revTPSS predicts that Pb4Te3S (Pm-3m) (remark: doubtful: the cell and its end members may not have kept one structure) has an alloy formation enthalpy from the Fm-3m parent compounds PbTe and PbS of 59.77 meV per atom.